Simulation summary

cubic carbon (space group Fd3̄m), germanium-nitrogen pair (Ge_C–N_C), Cs-symmetric defect, net charge -1 / RPBE at r2SCAN's lattice / average distance between the defect N atom and 2 neighboring C atoms: 1.378 Å